Calculations on the Ba-Pd-Ga compound Ba3PdGa2 (C2/c) with r2SCAN yield an average QTAIM atomic volume of Ba of 33.1 Å3, an average QTAIM atomic volume of Pd of 34.3 Å3 and an average QTAIM atomic volume of Ga of 34.3 Å3. Calculations on the thallium silver zinc chloride TlAgZn2Cl6 (C2/c) with r2SCAN+rVV10 yield a mean atomic volume of 27 A^3/atom. Calculations on the strontium zinc germanide SrZnGe (P-6m2) with r2SCAN yield a bare plasma frequency ω_pl of 2.71 eV, a √⟨v_F²⟩ of 4.44 ×10⁵ m/s, a ρλ of 35.0 ×10⁻¹⁶ Ω m², a smallest principal plasma frequency of 1.85 eV, a ħω_p (max) of 3.05 eV and a ρ_0λ along the best axis of 29.9 ×10⁻¹⁶ Ω m². With r2SCAN+rVV10, we obtain for the niobium sulfide NbS3 (P21/c) a 11 component of the elastic stiffness tensor in Voigt notation of 187 GPa, a 12 component of the elastic stiffness tensor in Voigt notation of 20.3 GPa, a 13 component of the elastic stiffness tensor in Voigt notation of 24.2 GPa, a 22 component of the elastic stiffness tensor in Voigt notation of 141 GPa, a 23 component of the elastic stiffness tensor in Voigt notation of 9.4 GPa and a 33 component of the elastic stiffness tensor in Voigt notation of 51.2 GPa. Calculations on the Nb-W compound Nb11W5 (Pm-3m) with r2SCAN yield an average QTAIM atomic volume of Nb of 15.7 Å3 and an average QTAIM atomic volume of W of 20.6 Å3. Calculations on Ca3PdIn3Si2 (P-62m) with r2SCAN yield a real part of the dielectric constant at a wavelength of 633 nm of 6.7 and an imaginary part of the relative permittivity at 633 nm of 26. Calculations on the strontium iron tungsten oxide Sr3Fe2WO9 (C2/m) with r2SCAN+U yield a ΔE_hull of 0.0 meV atom⁻¹ and a ρ_calc of 6.33 g/cc. With r2SCAN+rVV10 shifted to the HSE06 gap, we obtain for C4H8N6 (P21/c) a photon energy hν at the 1 per micron onset of direct absorption of 4.36 eV, a calculated offset of the absorption onset above the band gap of 0.07 eV, a photon energy hν at the 10 per micron onset of direct absorption of 4.40 eV, a direct-transition absorption coefficient α(589 nm) of 0.00 per μm and a maximum theoretical PV efficiency for a 0.5-micrometer-thick absorber (direct absorption only) of 0.0 %.